When the band of the antisymmetric C-H stretch of CH3 bonded to C (mixed with the C-H stretch of CH bonded to two C and two Mo; one mode per cell) at the reacting site after the step Pt(MeCp)Me3 → Pt(MeCp)Me2* + Me* on Mo(110) (clean) (lateral cell size 1.1 nm²) is calculated with DFT (PBEsol) (remark: other bonds also changed, which the equation doesn't show; the product may have lower forms), the mean length of the stretching bonds is 1.104 Å.

We ran DFT (r2SCAN) on cubic platinum dialuminide (space group Fm-3m) (C1 (fluorite) structure, pulled along [111] with a hydrostatic tensile preload held at 2 GPa, other stresses relaxed, stress and strain net of the preload) and found that its transverse strain (perpendicular to the load and to [1-10], at 1% tensile strain) is -0.3 %, its transverse strain (perpendicular to the load and to [1-10], at 2.5% tensile strain) is -0.8 %, its transverse strain (perpendicular to the load and to [1-10], at 5% tensile strain) is -1.7 %, its transverse strain (perpendicular to the load and to [1-10], at 7.5% tensile strain) is -2.5 %, its transverse strain (perpendicular to the load and to [1-10], at 10% tensile strain) is -3.3 % and its transverse strain (perpendicular to the load and to [1-10], at 12.5% tensile strain) is -4.2 %.

When the ligand-exchange pathway from RhCl3 + SiH(CH3)3 to RhHCl2 + SiCl(CH3)3 in the gas phase is calculated with transition-state theory with Eckart tunneling on PW6B95-D3(BJ)//ωB97X-D3(BJ) (remark: not checked against measurements; in ωB97M-V at 300 °C it's limited by collisions, so only an upper bound; a ground state's spin is unsure; needs a change of spin, so may be far slower; overstated, as the saddle lies below the reactants), the log10 of the rate constant in cm³ molecule⁻¹ s⁻¹ (100 °C, singlet path, high-pressure limit) is -9.5, the log10 of the rate constant in cm³ molecule⁻¹ s⁻¹ (200 °C, singlet path, high-pressure limit) is -9.5, the log10 of the rate constant in cm³ molecule⁻¹ s⁻¹ (300 °C, singlet path, high-pressure limit) is -9.4 and the log10 of the rate constant in cm³ molecule⁻¹ s⁻¹ (400 °C, singlet path, high-pressure limit) is -9.4.

When an O atom (bonded to 1 In and 2 Ga; 3.74 Å from the defect) at interstitial H (charge +1; as a hydroxyl; nearest metals Ga at 2.2 Å, In at 2.6 Å, In at 3.0 Å, Ga at 3.1 Å and In at 3.2 Å) in amorphous indium gallium oxide with an atomic In:Ga ratio of 3:1 is calculated with LAK on r2SCAN geometries (remark: such values missed their lab check; a learned potential made the glass), the quadrupole coupling C_Q of ¹⁷O is 4.29 MHz.

When the reaction O-WCl4* + BEt3 → O-WEtCl3* + BEt2Cl (ligand swap with a co-reactant; following O-H* + WCl5 → O-WCl4* + HCl; the grafted W is bonded to one O and one OH of the surface) on hydroxylated α-cristobalite SiO2(101) with 4.9 single silanols per nm² (1.63 nm² slab cell) is calculated with transition-state theory on r2SCAN+rVV10 (remark: not checked against measurements; the reference surface relaxed to a lower form), the log10 of the rate constant of crossing the barrier in s⁻¹ (from the adsorbed state, 100 °C) is -1.0, the log10 of the rate constant of crossing the barrier in s⁻¹ (from the adsorbed state, 200 °C) is 1.8, the log10 of the rate constant of crossing the barrier in s⁻¹ (from the adsorbed state, 300 °C) is 3.6 and the log10 of the rate constant of crossing the barrier in s⁻¹ (from the adsorbed state, 400 °C) is 4.9.

We ran r2SCAN ΔSCF on r2SCAN+rVV10 geometries on an O atom (in C2H5O; bonded to C, and to C of the surface) of reacted EtOH (split into C2H5O (on C) and H (on C)) on symmetrically dimerized bare diamond(100)(2×1) surface (surface coverage 0.99 nm⁻²) (remark: not checked against measurements; other products may be lower) and found that its core-level O 1s binding-energy shift (relative to O bonded to H and C in gaseous EtOH) is -0.87 eV, its initial-state part of the O 1s shift (relative to O bonded to H and C in gaseous EtOH) is 1.60 eV and its final-state (screening) part of the O 1s shift (relative to O bonded to H and C in gaseous EtOH) is -2.47 eV.

We ran DD-r2SCAN on Bi on Sn's site in rutile SnO2 (space group P42/mnm) (net spin 0 μB at charge +1 and 1 μB at charge 0) (remark: from an extrapolated curve; such values missed their lab check) and found that its relaxation energy (charge 0, from the geometry of charge +1) is 1.00 eV and its Huang Rhys factor (charge 0, from the geometry of charge +1) is 16.

We ran hybrid DFT (HSE06) on the Cl_i defect in gallium(III) arsenide (most stable configuration on the diffusion path) (remark: the same calculation in r2SCAN missed its lab check) and found that its relaxation volume (charge -1, Fermi level at the valence band top) is 25.5 Å³ and its relaxation volume (charge -1, Fermi level at the conduction band bottom) is 6.8 Å³.

We ran r2SCAN on r2SCAN+rVV10 geometries on a surface N atom (bonded to 2 Si, and to Zn of the adsorbate; level with the adsorbate-free surface's top heavy atom; one of 2 alike) beside reacted ZnEt2 (split into C2H5Zn (on N) and C2H5 (on Si)) on bare β-Si3N4(10-10) (coverage 0.76 per nm²) (remark: other products may be lower) and found that its Bader charge of N (ground state) is -2.16 e, its Bader charge of N (with the core hole, counting its charge) is -1.63 e and its range of the initial-state N 1s shifts over the like atoms (highest less lowest) is 0.13 eV.

We ran LAK on r2SCAN geometries on an H atom (of a hydroxyl; nearest O at 0.970 and 2.44 Å; its O has In at 2.24 Å (which has 6 O), In at 2.25 Å (5 O), Zn at 2.27 Å (5 O)) at interstitial H (charge +1; as a hydroxyl; nearest metals In at 2.6 Å, In at 2.6 Å, Zn at 2.7 Å, Zn at 2.7 Å and In at 3.0 Å) in a-In–Ga–Zn–O with cation ratio In:Ga:Zn = 5:1:6 (remark: such values missed their lab check, which had only other elements; a learned potential made the glass) and found that its quadrupole coupling C_Q of ²H is 0.290 MHz and its field-gradient asymmetry η is 0.05.

We ran r2SCAN+rVV10 on a surface In atom (bonded to 4 O, and to 2 F of the adsorbate; 1.0 Å below the adsorbate-free surface's top heavy atom) beside reacted WF6 (split into F5W (on In and O) and F (on In)) on bixbyite In2O3 exposing an adsorbate-free (111) plane (surface coverage 0.56 nm⁻²) (remark: other products may be lower) and found that its shortest bond length In-O is 2.11 Å, its longest bond length In-O is 2.13 Å, its shortest bond length In-F (to the adsorbate) is 2.26 Å and its longest bond length In-F (to the adsorbate) is 2.31 Å.

We ran RPBE on a single Mn adatom on Ru(0001), with a quarter layer of O in hcp hollows (2×2) (prior to any reaction with the substrate) (remark: the same calculation in r2SCAN+rVV10 missed its lab check) and found that its binding energy against the free atom (positive if bound) is 2.54 eV.

We ran DFT (r2SCAN) on an O atom (bonded to 2 In and 1 Ga; 2.90 Å from the defect) at interstitial H (charge -1; as a hydroxyl; nearest metals Ga at 2.5 Å, Ga at 2.5 Å, In at 2.6 Å, In at 2.7 Å and In at 2.8 Å) in a-In–Ga–Zn–O with cation ratio In:Ga:Zn = 4:1:1 (remark: such values missed their lab check; a learned potential made the glass; the structure isn't a minimum in HSE06; metals trap two of the electrons, and in HSE06 such forms are almost never as stable as charge +1) and found that its quadrupole coupling C_Q of ¹⁷O is 4.53 MHz and its field-gradient asymmetry η is 0.79.

When an N atom (in C11H24HfN3; bonded to 2 C and Hf; accepting an H bond from O) of reacted HfCp(NMe2)3 (turned into C11H24HfN3 (with H from the slab, on Hf and O)) on hydroxylated monoclinic HfO2 (001) facet with 7.6 μ-OH groups per nm² (surface coverage 0.95 nm⁻²) is calculated with r2SCAN+rVV10 (remark: other products may be lower), the bond length N-C is 1.46 Å, the bond length N-Hf is 2.16 Å, the hydrogen-bond length from H to its acceptor (accepted from O) is 1.56 Å and the height above the adsorbate-free surface's top heavy atom is 2.2 Å.

We ran RPBE//rev-vdW-DF2 on adsorbed SiHCl3 on CoSi(100) (mixed Co/Si termination, 13.7 Si/nm² preadsorbed) (simulation cell of 1.17 nm² in the surface plane) (remark: the same calculation in rev-vdW-DF2 missed its lab check on clean surfaces; a pose with a barely broken bond is lower; an adsorbed state may be short-lived; it may split as it lands; it binds differently on the clean surface) and found that its change in adsorption energy from the clean surface (positive if weaker) is 0.24 eV.

When SiH2Cl2 adsorbed on the I-precovered Si-terminated C54-TiSi2(111) surface (5.9 I/nm²) (simulation cell of 1.36 nm² in the surface plane) is calculated with rev-vdW-DF2 (remark: this method missed its lab check on clean surfaces; the surface itself rearranges; the layer rearranges into a lower form than its reference), the adsorption energy (negative if bound) is -0.40 eV.

When the O_As-O_As complex in aluminum arsenide (charge +2, C2v symmetry, local vibrational mode: the 2nd highest of 10 found about its light atoms, shared by the defect's O and O) is calculated with RPBE at r2SCAN's lattice (remark: further local modes may be missing), the harmonic wavenumber (64-site cell, one k-point) is 458 cm-1.

When Al(CH3)3 on the Al/Sc-terminated (111) surface of Al3Sc at an initial N(CH3)2 coverage of 4.3 nm⁻² (simulation cell of 1.16 nm² in the surface plane) is calculated with r2SCAN+rVV10//rev-vdW-DF2 (remark: the same calculation in rev-vdW-DF2 missed its lab check on clean surfaces; the surface itself rearranges; it binds differently on the clean surface), the change in adsorption energy from the clean surface (positive if weaker) is 0.23 eV.

When a Zn atom (bonded to 4 O; 3.18 Å from the defect) at an O vacancy (charge +2; the missing O was bonded to 1 Ga and 3 Zn; nearest metals Zn at 2.3 Å, Zn at 2.5 Å, Zn at 2.6 Å, Ga at 2.8 Å and Zn at 3.2 Å) in amorphous In-Ga-Zn oxide (In:Ga:Zn = 1:3:6) is calculated with LAK on r2SCAN geometries (remark: such values missed their lab check; a learned potential made the glass; includes a lasting rearrangement of the glass; the sign means little, as η is near 1), the quadrupole coupling C_Q of ⁶⁷Zn is 23.2 MHz.

When the etch step *TiCl2 + *O + HF(g) + HF(g) → *TiCl2-F + *O-H + HF(g), where F is shared with Ti (HF splitting its H-F bond over TiCl2 and O, with a second HF as the proton's relay) on chlorinated rutile TiO2(110) surface with 2.6 terminal and 2.6 bridging Cl atoms per nm² (initial-state bond distances from one Ti at the site: 1.83, 1.84, 1.96 and 2.01 Å to O, 2.47 and 2.50 Å to Cl, surface cell of 1.15 nm²) is calculated with r2SCAN+rVV10 (remark: includes the strain of a crowded layer; sensitive to the slab's thickness; the saddle covers only a later part of the step), the zero-point correction to the activation barrier (from the adsorbed state) is 0.04 eV and the zero-point correction to the transition-state energy (relative to the separated reactants) is 0.15 eV.

We ran transition-state theory on PBEsol with r2SCAN+rVV10's prefactor on a single H adatom on Ir(100) (remark: the same calculation in r2SCAN+rVV10 missed its lab check on barriers; only a scale, as the barrier is under 3 kT) and found that its rate per path of hopping in the easiest direction (400 °C) is 1.8e+12 s⁻¹.

When the abstraction reaction Ni(dmap)2 + CH3 -> Ni(CH3N(CH3)CH2CH(CH2)O)(dmap) + CH4 (gas phase) (dmap: 1-dimethylamino-2-propoxide) is calculated with transition-state theory with Eckart tunneling on PBE0-D3(BJ)//ωB97X-D3(BJ) (remark: not checked against measurements), the log10 of the rate constant in cm³ molecule⁻¹ s⁻¹ (100 °C, high-pressure limit) is -17.7, the log10 of the rate constant in cm³ molecule⁻¹ s⁻¹ (200 °C, high-pressure limit) is -16.9, the log10 of the rate constant in cm³ molecule⁻¹ s⁻¹ (300 °C, high-pressure limit) is -16.3 and the log10 of the rate constant in cm³ molecule⁻¹ s⁻¹ (400 °C, high-pressure limit) is -15.8.

When La on Pb's site in rock-salt PbSe (space group Fm-3m) is calculated with r2SCAN+rVV10 with HSE06 band edges (remark: a further charge may be stable; this method missed its lab check), the highest stable charge is 1 e and the lowest stable charge is 0.00 e.

We ran r2SCAN + T-matrix and Boltzmann transport on the Fe_i defect in alpha-aluminum oxide (space group R-3c) (neutral defect with 2 unpaired electrons, concentration 1 × 10²⁰ cm⁻³, directionally averaged) (remark: this method missed its lab check; leaves out scattering by the defect's spin or reorientation; may not be converged in the phonon mesh) and found that its lattice thermal conductivity at 300 K (with only the defect's force-constant change, as if it had no mass) is 27.0 W/(m K).

When a Ga dangling bond (backed by three N) with added O near the interface of Al2SiO5 on GaN(0001) (0.8 Å into the GaN from interface 1, the Ga face, (0001), of GaN against Al2SiO5) is calculated with TASK (remark: one site in one model; shallow levels aren't counted; a lower structure may be missing; the passivant also bonds to other atoms; includes a wider rearrangement of the stack), the stable charge across the gap of GaN is -1 e.

We ran DFT (r2SCAN) on vacancy-mediated calcium diffusion in cubic ruthenium aluminide (space group Pm-3m) (on the Al sublattice, in a pair with one Al vacancy) (remark: in the lowest pair an atom of Ru has filled the Al vacancy and left its own site empty) and found that its Bader charge of Ca (in the lowest state) is 1.16 e, its magnetic moment of Ca (in the lowest state) is 0 μB, its relaxation volume (in the lowest state) is 8.7 Å³, its shortest Ca-Ru distance (in the lowest state) is 2.65 Å and its shortest Ca-Al distance (in the lowest state) is 2.92 Å.

We ran transition-state theory on r2SCAN+rVV10 on a single Nb adatom on bare Si(100), with buckled dimers (p(2×2)) (remark: this method missed its lab check on barriers; assumes that the spin changes freely along the path) and found that its rate per path of hopping in the easiest direction (25 °C) is 8.8e-16 s⁻¹, its rate per path of hopping in the easiest direction (100 °C) is 3.7e-10 s⁻¹, its rate per path of hopping in the easiest direction (250 °C) is 0.00094 s⁻¹ and its rate per path of hopping in the easiest direction (400 °C) is 3.4 s⁻¹.

We ran DFT (r2SCAN) on an In atom (neighbours O at 2.01, 2.02, 2.09 and 2.16 Å; nearest metal Zn at 2.98 Å; 2.45 Å from the defect) at an O vacancy (charge +2; the missing O was bonded to 2 In and 2 Zn; nearest metals In at 2.4 Å, In at 2.5 Å, Zn at 2.5 Å, Zn at 2.9 Å and Zn at 2.9 Å) in amorphous indium zinc oxide with an atomic In:Zn ratio of 1:3 (remark: such values missed their lab check, which had only other elements; a learned potential made the glass) and found that its quadrupole coupling C_Q of ¹¹⁵In is 335 MHz and its field-gradient asymmetry η is 0.65.

When an O atom (bonded to 2 In and 2 Zn; 2.94 Å from the defect) at interstitial H (charge -1; as H on metal; nearest metals Ga at 1.7 Å, In at 1.9 Å, Zn at 2.8 Å, Zn at 2.9 Å and Zn at 3.2 Å) in a-In–Ga–Zn–O with cation ratio In:Ga:Zn = 1:1:2 is calculated with DFT (r2SCAN) (remark: such values missed their lab check; a learned potential made the glass; usually not the lowest form at this charge), the quadrupole coupling C_Q of ¹⁷O is -2.44 MHz and the field-gradient asymmetry η is 0.51.

We ran DFT (r2SCAN) on Sb-segregated Mo(110)/TiN(001) coincidence interface (area per solute 0.84 nm², supercell with 12:10 surface cells, rotation angle 26.2°, in-plane strains in TiN of -1.9% and -4.1%) (remark: this method missed its lab check; an idealized interface, with no sites tried inside the TiN; the fracture surfaces are metastable) and found that its Rice-Wang change in the work of separation per solute atom (negative if embrittling) (solute on the Mo fracture surface) is -2.54 eV and its change in the work of separation per area (solute on the Mo fracture surface) is -0.48 J/m².

When the reaction Ga* + 3 F* + 2 H(Me2amd)(g) → Ga vacancy + GaF(Me2amd)2(g) + 2 HF(g) (Me2amd = N,N'-dimethylacetamidinate) at a top Ga atom (originally bonded to 5 F) on amorphous-state GaF3 (lateral cell area of 1.39 nm²) is calculated with RPBE//r2SCAN+rVV10 (remark: r2SCAN+rVV10 missed its lab check on which materials etch; one site of one small amorphous model), the overall reaction energy per atom removed is 1.66 eV.

When a vacant O lattice site in rhombohedral indium gallium zinc oxide (space group R3m) (BTE-RTA, 300 K, ordered crystal model, O site in a 1 Zn/3 In coordination shell, defect charge q = +2, N_def = 1×10^20 cm^-3, phonon-electron scattering omitted) is calculated with HSE06 (partly with r2SCAN force constants) + T-matrix and Boltzmann transport (remark: the same calculation in r2SCAN missed its lab check on dopants that give free carriers; the defect's scattering is probably a little low; the real, disordered material conducts heat much less well; a lower structure may have been missed; this charge state may not be the stable one), the phonon mean free path (below which 50% of the heat is carried) is 190 nm.